Simulation summary

At the derived from the RPA on formation and cohesion (on r²SCAN's orbitals) level, Fe9Co7 (space group Pm-3m) shows a heat released on formation per unit weight in the random phase approximation of 0.176 kJ/g.
According to derived from the RPA on formation and cohesion (on r²SCAN's orbitals), Mn2NbS6 (space group C2/m) has a heat released on formation per unit weight in the random phase approximation of 1.737 kJ/g.